* free-standing SnO2 in the rutile structure (P42/mnm, (101) slab, thickness = 2 cation layers), bare: r2SCAN+rVV10 (remark: not checked against measurements; the k-mesh can miss a band edge) χ (bulk CBM, two-surface average) 6.15 eV